DFT results

crystal	case	theory	calculated E$_{gap}$ [eV]
gamma-lithium aluminate	(001) facet, 9.4 Å slab	HSE06@PBE	5.5